RuCoW₈Ta₁₀ (space group I4/mmm, No. 139) | SevenNet-l3i5 (machine-learned potential) | GH: 54.02 GPa | isotropic Young's modulus in the Voigt–Reuss–Hill (VRH) scheme: 151.4 GPa | max. Γ phonon freq. (computed cell): 173.6 cm-1 | enthalpy of mixing ΔH_mix from the P4/mmm end members Ta₅W₄Ru and Ta₅W₄Co: -0.278 meV atom⁻¹ | νH: 0.401 | vL (polycrystal): 4.375 km s⁻¹
ordered Hf₁.₅Ti₀.₅Pd (space group P4mm, No. 99), (110) surface plane, 9.1-Å-thick slab | SG4 (remark: doubtful: it includes the strain energy of another functional's geometry) | surface energy: 2.09 J/m2